Calculated properties

With HSE06 hybrid DFT, we obtain for Fr3AtI2Br3Cl3 in Cm (remark: doubtful: it includes the strain energy of another functional's geometry) a FrIBrCl–FrAtBrCl mixing energy (R3m endmembers as reference) of -0.072 meV atom⁻¹.